Calculated properties

When KAgPtF6 (P312) (biaxially strained by +1% in the (0001) plane) is calculated with DFT-PBEsol, the median of the energy distribution of optical transitions is 6.917 eV, the strain energy is 0.586 meV per atom and the average in-plane stress (tensile positive) is 0.607 GPa.
We ran TASK on LiICl2 (P63/mmc) (at 2 GPa) and found that its median of the energy distribution of optical transitions is 8.593 eV.
When MgTiF6 (P-31c) is calculated with DFT-PBEsol, the median of the energy distribution of optical transitions is 9.285 eV.
We ran DFT-PBEsol on Ca4TeSF4 (Cmmm) (uniaxial strain ε = -1.2% along [010]) and found that its median of the energy distribution of optical transitions is 5.724 eV, its strain energy is 0.913 meV per atom and its tension-positive uniaxial stress is -1.212 GPa.
When K2PbSnGeSe4 (Cm) is calculated with DFT-PBEsol, the median of the energy distribution of optical transitions is 3.396 eV.
We ran DFT-PBEsol on Ba4O2TeSe (Amm2) and found that its median of the energy distribution of optical transitions is 5.267 eV.
When WPb3S4Se4 (R3m) is calculated with mBEEF, the median of the energy distribution of optical transitions is 2.112 eV.
When Sb2SeO6 (Ccce) is calculated with DFT-PBEsol, the median of the energy distribution of optical transitions is 5.497 eV.
When Zr2SOH2Br2 (Pm) (+3.6% shear strain between [100] and [010]) is calculated with r2SCAN+D3(BJ), the median of the energy distribution of optical transitions is 6.003 eV, the strain energy is 4.939 meV per atom and the tangential stress is 2.557 GPa.
When Y2Al3InN6 (P1) is calculated with DFT-r2SCAN, the median of the energy distribution of optical transitions is 6.689 eV.
When α-TeO2 (P41212) is calculated with SCAN, the median of the energy distribution of optical transitions is 6.481 eV.
When Al2S3 (Pna21) is calculated with DFT-PBEsol, the median of the energy distribution of optical transitions is 6.012 eV.
We ran HLE17 on S (Cmcm) and found that its median of the energy distribution of optical transitions is 3.525 eV.
When Li2AgAsSeS3 (Cm) is calculated with PBEsol+D3(BJ), the median of the energy distribution of optical transitions is 4.476 eV.
We ran AK13 on In2GaAlN4 (Amm2) (uniaxial strain ε = -1% along [100]) and found that its median of the energy distribution of optical transitions is 7.254 eV.
When beta-MoSi2 (P6222) (-1.5% uniaxial strain along [11-20]) is calculated with Hartree-Fock, the median of the energy distribution of optical transitions is 9.864 eV.
We ran DFT-PBEsol on SnTiCl6 (Fm-3m) and found that its median of the energy distribution of optical transitions is 3.337 eV.
We ran rev-vdW-DF2 on β-SnS (Cmcm) (+0.8% uniaxial strain along [010]) and found that its median of the energy distribution of optical transitions is 2.493 eV, its strain energy is 0.204 meV per atom and its tension-positive uniaxial stress is 0.407 GPa.
When scheelite-type LuVO4 (I41/a) (uniaxial strain ε = +1% along [110]) is calculated with DFT-PBEsol, the median of the energy distribution of optical transitions is 6.566 eV, the strain energy is 0.500 meV per atom and the tension-positive uniaxial stress is 1.551 GPa.
We ran r2SCAN+rVV10 on CO2 (R-3m) (at 1.5 GPa) and found that its median of the energy distribution of optical transitions is 10.11 eV.
We ran DFT-PBEsol on SrBiO3 (C2/m) and found that its median of the energy distribution of optical transitions is 2.558 eV.
We ran DFT-r2SCAN on Mg3Nb2O8 (C2/m) (uniaxial strain ε = -3% along [100]) and found that its median of the energy distribution of optical transitions is 8.760 eV, its strain energy is 5.276 meV per atom and its tension-positive uniaxial stress is -4.566 GPa.
We ran DFT-r2SCAN on calcite-type AlBO3 and found that its median of the energy distribution of optical transitions is 14.77 eV.
We ran DFT-PBEsol on 2H-YCuO2 and found that its median of the energy distribution of optical transitions is 6.098 eV.
We ran DFT-r2SCAN on CsRb2CdF5 (Immm) and found that its median of the energy distribution of optical transitions is 14.74 eV.
When AgBC4N4 (P-43m) (biaxially strained by +0.8% in the (001) plane) is calculated with DFT-PBEsol, the median of the energy distribution of optical transitions is 7.561 eV, the strain energy is 0.087 meV per atom and the average in-plane stress (tensile positive) is 0.111 GPa.
We ran HSE06+BSE on PdGeS (Pca21) (-0.75% biaxial strain in the (010) plane) and found that its median of the energy distribution of optical transitions is 2.532 eV.
We ran LAK on Ca5B3O9F (Cm) and found that its median of the energy distribution of optical transitions is 11.21 eV.
When CsTaSb2O8 (C2/m) (cell parameters taken from CsTaAs2O8) is calculated with DFT-r2SCAN, the median of the energy distribution of optical transitions is 8.267 eV.
When chalcopyrite AgAlSe2 is calculated with MS0, the median of the energy distribution of optical transitions is 5.875 eV.
When double perovskite Sr2AlTaO6 (Fm-3m) is calculated with HLE17, the median of the energy distribution of optical transitions is 9.388 eV.
We ran SOGGA11 on Na2CuPS4 (I-42m) and found that its median of the energy distribution of optical transitions is 5.874 eV.